First-principles data

The (110) surface of WMo2Cr in P4mm (8.7 Å film) was studied in PET-OMat-S (machine-learned potential), where its surface energy equals 2.88 J m⁻².

monoclinic Pb4SnS4Se in Cm was studied in r2SCAN, where its formation energy per atom equals -0.63 eV per atom.

Within PBEsol, monoclinic CdZn3S3Se in Cm (remark: without LO-TO splitting) is found to have a highest Γ-point phonon frequency of 321 cm-1.

Within SevenNet-0+D3(BJ) (machine-learned potential), rhombohedral Ga2Al2NP3 in R3m is found to have an average volume per atom of 17.3 Å^3/atom.